We ran MACE-MPA-0 (machine-learned potential) on Ta4W4CuRu in Cmmm and found that its Voigt–Reuss–Hill shear modulus is 92.76 GPa, its modulus of elasticity (Hill average) is 249.0 GPa, its Γ-point frequency of the computational cell's topmost phonon branch is 168.4 cm-1, its energy of mixing ΔE_mix (reference states: Ta2W2Ru and Ta2W2Cu, both in space group I4/mmm) is 9.119 meV per atom, its Poisson's ratio (Voigt–Reuss–Hill average) is 0.342 and its aggregate compressional wave velocity V_P is 4.835 km s⁻¹.
When RaCu2Cl6 in Immm (on the lattice of RaAg2Cl6) is calculated with PET-MAD-S 1.6 (machine-learned potential), the softest optical mode frequency at q = 0 (negative if unstable) is -81.13 cm-1.